When Ge2Sb2Te5 (P3m1) (gap: HSE06, wavelength: 589, thickness: 500) is calculated with r2SCAN meta-GGA, the calculated Kane parameter E_p for the transition across the lowest direct bandgap is 0.87 eV.
When InCl (Cmcm) (gap: HSE06, wavelength: 450, thickness: 500) is calculated with r²SCAN+rVV10, the calculated Kane parameter E_p for the transition across the lowest direct bandgap is 0.39 eV.